formula, system, theory, remark, result
splitting of the silicon–bromine bond of Si(SiH3)3–Br (a cluster mimicking silicon etched with a halogen) by HF2⁻ in water, "extra explicit waters: 3, etchant: 1 M, mechanism: associative", LC-ωPBE-D3(BJ)/SMD//B3LYP-D4, "this method missed its lab check; the change with temperature is unreliable; rough, as its top isn't a saddle", "log10 of the Eyring rate per bond in s⁻¹ (80 °C, 1 mol/L of etchant) 7.7"
"aqueous cleavage of the Si-C bond of SiF3-C≡CH (a cluster model of a low-k film, as made or after a plasma) by water", "in neat water with 3 additional explicit waters, associative route", ωB97M-V/C-PCM//B3LYP-D4, this method missed its lab check; the change with temperature is unreliable, "log10 of the Eyring rate per bond in s⁻¹ (80 °C, in pure water) -1.4; log10 of the Eyring rate per bond in s⁻¹ (160 °C, in pure water) -0.2"
aqueous-phase reaction of F⁻/NH4⁺ with the low-k OSG model cluster Si(OSiH3)(CH3)2–OSiH3 that breaks the Si–O bond, "reactants plus 3 explicit H2O, preformed etchant complex conc. 1 M, associative mechanism", r2SCAN-D4/SMD//B3LYP-D4, this method missed its lab check; the change with temperature is unreliable, "log10 of the Eyring rate per bond in s⁻¹ (80 °C, 1 mol/L of preassociated etchant) 0.0"
aqueous Mo-O scission with Cl⁻ as the etching species (MoO2(OH)-OMoO2OH cluster for MoO3), "3 added explicit waters, c(etchant) = 1 mol/L, via initial addition of the new group to the metal", r2SCAN-D4/SMD//B3LYP-D4, "this method missed its lab check; the change with temperature is unreliable; the vibrations don't confirm a saddle; the metal has fewer neighbors than in many solids, so may react far more easily than its film; the metal may hold too few waters; ωB97M-V's barriers on metals are below measured ones; forms with a further bridge, which can be much lower, were left out", "log10 of the Eyring rate per bond in s⁻¹ (80 °C, 1 mol/L of etchant) 8.5"
tin-oxo resist model compound Sn(CH3)(OH)2-OSn(OH)2CH3 undergoing Sn–O cleavage by HCl in aqueous medium, "with 3 extra waters treated explicitly, 1 mol L⁻¹ preassembled etchant, metal first coordinates the incoming group", PBE0-D3(BJ)/SMD//B3LYP-D4, "this method missed its lab check; the change with temperature is unreliable; the vibrations don't confirm a saddle; the metal has fewer neighbors than in many solids, so may react far more easily than its film; the metal may hold too few waters; ωB97M-V's barriers on metals are below measured ones; forms with a further bridge, which can be much lower, were left out", "log10 of the Eyring rate per bond in s⁻¹ (80 °C, 1 mol/L of preassociated etchant) 10.0"
Ge–O bond cleavage in GeH(GeH3)2–OH (germanium cluster model) by H3PO4 in aqueous solution, "extra explicit waters: 3, etchant: 1 M, mechanism: associative", ωB97M-V/C-PCM//B3LYP-D4, "this method missed its lab check; the change with temperature is unreliable; rough, as its top isn't a saddle", "log10 of the Eyring rate per bond in s⁻¹ (80 °C, 1 mol/L of etchant) 0.7; log10 of the Eyring rate per bond in s⁻¹ (160 °C, 1 mol/L of etchant) 1.2"
"NH3-promoted hydrolytic scission of the Si-O bond in Si(OH)3-OGe(OH)3, modelling oxidized SiGe, in aqueous solution", "extra explicit waters: 3, etchant: 1 M, mechanism: associative", LC-ωPBE-D3(BJ)/SMD//B3LYP-D4, this method missed its lab check; the change with temperature is unreliable, "log10 of the Eyring rate per bond in s⁻¹ (80 °C, 1 mol/L of etchant) 2.7"
aqueous cleavage of the Si-O bond of Si(CH3)2(OH)-OH (a cluster model of a low-k organosilicate) by OH⁻, "extra explicit waters: 3, etchant: 1 M, mechanism: associative", PBE0-D3(BJ)/SMD//B3LYP-D4, this method missed its lab check; the change with temperature is unreliable, "log10 of the Eyring rate per bond in s⁻¹ (80 °C, 1 mol/L of etchant) 1.2"
"aqueous Y(OH)2(H2O)-OY(OH)2(H2O) + HF + H3O⁺ reaction (Y–O cleavage, Y2O3 cluster model)", "with 3 extra waters treated explicitly, 1 mol L⁻¹ preassembled etchant, metal first coordinates the incoming group", r2SCAN-D4/SMD//B3LYP-D4, "this method missed its lab check; the change with temperature is unreliable; the metal has fewer neighbors than in many solids, so may react far more easily than its film; the metal may hold too few waters; ωB97M-V's barriers on metals are below measured ones; forms with a further bridge, which can be much lower, were left out", "log10 of the Eyring rate per bond in s⁻¹ (80 °C, 1 mol/L of preassociated etchant) 7.2"
the aqueous cleavage of the Ge-O bond of Ge(OH)3-OGe(OH)3 (a cluster model of GeO2) by acid hydrolysis with H3O⁺, "6 further explicit waters, etchant at 1 mol/L, associative path", PBE0-D3(BJ)/SMD//B3LYP-D4, "this method missed its lab check; the change with temperature is unreliable; probably too high, as the hydronium must stay beside the bond", "log10 of the Eyring rate per bond in s⁻¹ (80 °C, 1 mol/L of etchant) 4.8; log10 of the Eyring rate per bond in s⁻¹ (160 °C, 1 mol/L of etchant) 4.0"
OH⁻-mediated Hf–O bond scission in the HfO2 model cluster Hf(OH)F2-OHf(OH)3 in water, "hydrolytic pathway, 1 M etchant, 3 added explicit waters", PBE0-D3(BJ)/SMD//B3LYP-D4, "this method missed its lab check; the change with temperature is unreliable; the metal has fewer neighbors than in many solids, so may react far more easily than its film; the metal may hold too few waters; ωB97M-V's barriers on metals are below measured ones; forms with a further bridge, which can be much lower, were left out", "log10 of the Eyring rate per bond in s⁻¹ (80 °C, 1 mol/L of etchant) 4.1"
the aqueous cleavage of the Si-O bond of Si(C2H5)(CH3)2-OSiH3 (a cluster model of a silylated oxide or low-k film) by HF, "3 further explicit waters, etchant at 1 mol/L, direct path with no adduct", PBE0-D3(BJ)/SMD//B3LYP-D4, this method missed its lab check; the change with temperature is unreliable, "log10 of the Eyring rate per bond in s⁻¹ (80 °C, 1 mol/L of etchant) -5.0"